formula; space group; case; theory; remark; result
gas-phase reaction WO2I2 + SiH4 → WO2HI + SiH3I; -; -; ωB97M-V//PBE0-D3(BJ); not checked against measurements; "single-step enthalpy of the transition state relative to separated reactants at 298 K 111.1 kJ mol⁻¹; one-step Gibbs activation energy at 298 K and 1 bar with respect to the free reactants 152 kJ mol⁻¹; one-step Gibbs activation energy at 500 K and 1 bar with respect to the free reactants 182 kJ mol⁻¹; one-step Gibbs activation energy at 700 K and 1 bar with respect to the free reactants 212 kJ mol⁻¹"
zirconium nitride (ZrN); Fm3̄m, no. 225; point defect Zn_N, Δμi ≤ 0 and vacancy E_f ≥ 0 as the only bounds on the rich limits, no limits from other compounds; RPBE on r²SCAN geometries; not checked against measurements; "defect formation energy of dissolved Zn, Zr-rich chemical potentials, bulk Zn reference 3.30 eV; defect formation energy of dissolved Zn, N-rich chemical potentials, bulk Zn reference 5.27 eV"
amorphous Si₃N₄, surface groups: 4.3 NH₂/nm² + 4.3 NH/nm²; -; 1,3-dimethylimidazol-2-ylidene adsorbed, in-plane cell area 1.16 nm²; HSE06-D3(BJ)//r²SCAN+rVV10; "not checked against measurements; one patch of a glass that a learned potential made; the slab has a lower form"; molecular E_ads, negative for exothermic adsorption -1.02 eV
amorphous In-Zn mixed oxide with a molar In-to-Zn ratio of 1:1; -; "O atom (bonded to 2 In and 2 Zn; 3.06 Å from the defect) at an O vacancy (charge 0; the missing O was bonded to 2 In and 1 Zn; nearest metals Zn at 1.7 Å, In at 1.7 Å, In at 2.1 Å, In at 3.2 Å and In at 3.4 Å)"; r2SCAN meta-GGA; "such values missed their lab check; a learned potential made the glass"; "C_Q(¹⁷O) -1.45 MHz; η (EFG) 0.65"
elementary step CCCCC* → CCCC* + C* on the Si-terminated (111) surface of C54-TiSi₂; -; -; rev-vdW-DF2; "this method missed its lab check; the surface itself rearranges; the barrier may be too low, as DFT didn't follow the whole path"; activation energy from the adsorbed reactant 1.40 eV
the gas-phase dissociative electron attachment e⁻ + CoH2Cl → CoH2⁻ + Cl; -; -; B2GP-PLYP-D3(BJ)//ωB97X-D3(BJ); "not checked against measurements; a ground state's spin is unsure; a species has a lower, rearranged form"; 0 K thermochemical threshold energy 0.90 eV
Sn-substituted Pbcn HfO₂ (6.25% of cation sites) containing uncompensated O-site vacancies on 1.56% of O sites; -; zero external stress, random alloy modelled by one Hf₃₀Sn₂O₆₃ SQS; DFT-LDA; not checked against measurements; energy relative to the polar orthorhombic Pca2_1 phase 109.3 meV per formula unit
amorphous HfO₂ with 6.7 OH/nm²; -; "reaction O-H* + Hf(MeCp)2Me2 → O-Hf(MeCp)Me2* + MeCpH (Hf(MeCp)2Me2 = dimethylbis(methylcyclopentadienyl)hafnium) at a full inhibitor layer of acetic acid (bound by AcOH + OH* → C2H3O2* + H2O; 6.7 per nm²), less one molecule per cell,, 1.19 nm² periodic slab, gas held at 10 Pa"; transition-state theory on r²SCAN+rVV10; "not checked against measurements; a higher saddle may lie on the way; a surface atom is drawn up, over an unknown barrier; from a constrained structure, not a true saddle; one patch of a glass that a learned potential made; the true top may be higher; with estimated vibrations"; "log10 of the site-normalised net rate (s⁻¹) at 150 °C, parallel reactions not considered -21.4; log10 of the site-normalised net rate (s⁻¹) at 250 °C, parallel reactions not considered -17.9; log10 of the site-normalised net rate (s⁻¹) at 350 °C, parallel reactions not considered -15.4"
PO* + * → O* + P* on Co(0001), with * a surface site; -; -; harmonic transition-state theory on optB88-vdW//rev-vdW-DF2; the same calculation in rev-vdW-DF2 missed its lab check on barriers; "log10 k_fwd (s⁻¹) at 200 °C 6.5; log10 k_fwd (s⁻¹) at 300 °C 7.5; log10 k_fwd (s⁻¹) at 400 °C 8.3; log10 kb (s⁻¹ per site, unit coverages) at 300 °C 5.0"
the reaction Mo(N(CH3)2)* + O* → Mo(CH3NCH2)* + OH* on Mo(321); -; -; rev-vdW-DF2; this method missed its lab check; barrier height from the separately adsorbed reactants 1.23 eV
OH-terminated α-cristobalite SiO₂(101) bearing 4.9 single Si–OH groups per square nanometer; -; "C atom (in C3H9O3Si; bonded to 3 H and O; one of 3 alike) of the adsorbed product of the step O-H* + SiPh(OMe)3 → O-Si(OMe)3* + C6H6, areal coverage of 0.61 per square nanometer"; PBEsol ΔSCF on r²SCAN+rVV10 geometries; "not checked against measurements; the product may have lower forms"; core-level C 1s binding-energy shift (relative to C bonded to 3 H and O in gaseous SiPh(OMe)3) 0.19 eV
ordinary oxygen site in the vicinity of the interface of amorphous HfO₂ on amorphous InGa₃Zn₂O₈; -; 1.7 Å into the amorphous InGa3Zn2O8 from interface 2, total charge +1, reaction: O-H → H on another O, sought towards the channel's middle; r²SCAN + harmonic transition-state theory; "one path at one site in one model; only H's modes are counted, with one too many at the saddle; no tunnelling; not checked against measurements"; "forward-rate isotope ratio, H over D, at T = 125 °C 1.9; forward-rate isotope ratio, H over D, at T = 400 °C 1.4; deuterium kinetic isotope effect (kH/kD) for the backward reaction at 125 °C 2.0; deuterium kinetic isotope effect (kH/kD) for the backward reaction at 400 °C 1.5"
(100)-oriented Si substrate (2×1, every dimer atom bonded to one H) relative to an amorphous SiO₂ substrate (4.1 OH/nm²); -; initial uptake of SiCl4 with no inhibitor, precursor partial pressure 10 Pa; transition-state theory on optB88-vdW//r²SCAN+rVV10 (no better than guessing on published processes); "r2SCAN+rVV10 missed its lab check on sticking probabilities; first steps on ideal surfaces, not a film's selectivity; one patch of a glass that a learned potential made; the limits are for a further step that takes 1 s or no time; the reference surface relaxed to a lower form; the slab has a lower form; this approach missed its lab check on selectivity; uptake on H-terminated Si may be too high"; "lower bound on log10 of the uptake rate on hydrogen-terminated silicon relative to SiO₂ at 400 °C -6.4; lower bound on log10 of the uptake rate on hydrogen-terminated silicon relative to SiO₂ at 500 °C -5.4; lower bound on log10 of the uptake rate on hydrogen-terminated silicon relative to SiO₂ at 600 °C -4.7; upper limit of log10 selectivity (ratio of uptake rates) for H-terminated Si over SiO₂ at 400 °C -4.3; upper limit of log10 selectivity (ratio of uptake rates) for H-terminated Si over SiO₂ at 500 °C -3.7; upper limit of log10 selectivity (ratio of uptake rates) for H-terminated Si over SiO₂ at 600 °C -3.1"
Ru(EtCp)2 adsorbed on Si0.5Ge0.5(100)-(2×1), with one Cl on each dimer atom; -; 0.82 intact molecules per nm²; r²SCAN+rVV10; "the gap nearly closes, so it's sensitive to the cell and method; one random arrangement of the alloy"; "surface preparation energy (distortion to the adsorption geometry) 0.00 eV; adsorbate strain energy (distortion/interaction analysis) 0.04 eV; interaction energy between the distorted adsorbate and distorted surface -0.70 eV; non-local dispersion part of the adsorption energy -0.50 eV"
electron-attachment-induced fragmentation of vapor-phase HfHF into HfH⁻ and neutral F; -; -; CCSD(T)//ωB97X-D3(BJ); not checked against measurements; 0 K thermochemical threshold energy 6.46 eV
amorphous In-Ga mixed oxide with a molar In-to-Ga ratio of 1:1; -; "Ga atom (bonded to 4 O; 2.77 Å from the defect) at interstitial H (charge -1; as a hydroxyl; nearest metals In at 2.6 Å, In at 2.7 Å, Ga at 2.8 Å, In at 2.8 Å and In at 3.0 Å)"; r2SCAN meta-GGA; "such values missed their lab check; a learned potential made the glass; the structure isn't a minimum in HSE06; metals trap two of the electrons, and in HSE06 such forms are almost never as stable as charge +1; includes a lasting rearrangement of the glass"; "nuclear quadrupole coupling constant C_Q of ⁷¹Ga 12.6 MHz; η (EFG) 0.66"